Simulation summary

- rock-salt TiN in Fm-3m, Si_{Ti} center: r2SCAN (remark: not checked against measurements) relaxation volume ΔV_rel -2.7 Å3, formation energy sensitivity to equibiaxial tensile strain in the (001) plane, ∂E_form/∂ε 79 meV/%, dE_f/dε (uniaxial stress ∥ [100], tensile ε > 0) 33 meV/%
- hexafluorobutadiene adsorbed on α-cristobalite SiO2(101) with 4.9 single silanols per nm², molecularly adsorbed at 0.61 per nm²: r2SCAN+rVV10 surface deformation energy 0.06 eV, adsorbate deformation energy 0.01 eV, interaction energy of the strained adsorbate and surface in the distortion/interaction analysis -0.64 eV, nonlocal vdW term of the adsorption energy -0.31 eV